DFT-HSE06 run on trigonal ordered Hf0.5Zr0.5S2 in No. 164, arsenic dopant on a sulfur site (next to 3 Hf), under +1.5% of biaxial strain in the (0001) plane, 1 in 16 (remark: doubtful) finished: net magnetic moment of the simulation cell (spin only) = 0.500 Bohr magnetons, largest single-site spin moment (m_max) = 0.155 Bohr magnetons
rSCAN run on monoclinic AlGaO3 in No. 8, nitrogen dopant on an oxygen site (next to 3 Ga), 16.7% N finished: net magnetic moment of the simulation cell (spin only) = 1 Bohr magnetons, largest single-site spin moment (m_max) = 0.598 Bohr magnetons
DFT-PBEsol run on orthorhombic GeSi5 in No. 44, magnesium dopant on a silicon site (next to 2 Ge and 2 Si), 1 in 25 (remark: doubtful: the moment doesn't fit the electron count, so bands are partly filled on this k-mesh) finished: net magnetic moment of the simulation cell (spin only) = 0.527 Bohr magnetons, largest single-site spin moment (m_max) = 0.062 Bohr magnetons
PBEsol+D3(BJ) run on monoclinic As5Ga5InP in No. 8, neutral phosphorus-on-gallium antisite (site 2 of 5), 36-atom cell (remark: doubtful) finished: net magnetic moment of the simulation cell (spin only) = 0.151 Bohr magnetons, largest single-site spin moment (m_max) = 0.022 Bohr magnetons
DFT-r2SCAN run on orthorhombic FeS2, chlorine dopant on a sulfur site, 1 in 16 finished: net magnetic moment of the simulation cell (spin only) = 1 Bohr magnetons, largest single-site spin moment (m_max) = 0.296 Bohr magnetons
DFT-PBE run on orthorhombic Ag3LiO2 in No. 72, neutral missing silver atom (8-fold site), 24-atom cell (remark: doubtful) finished: net magnetic moment of the simulation cell (spin only) = 0.262 Bohr magnetons, largest single-site spin moment (m_max) = 0.035 Bohr magnetons
DFT-PBE run on willemite-II N4Si3, neutral missing silicon atom, 28-atom cell finished: net magnetic moment of the simulation cell (spin only) = 4 Bohr magnetons, largest single-site spin moment (m_max) = 0.705 Bohr magnetons
AM05 run on hexagonal InMo3Se3 in No. 176, chromium dopant on a molybdenum site, 1 in 12 (remark: doubtful) finished: net magnetic moment of the simulation cell (spin only) = 0.348 Bohr magnetons, largest single-site spin moment (m_max) = 0.139 Bohr magnetons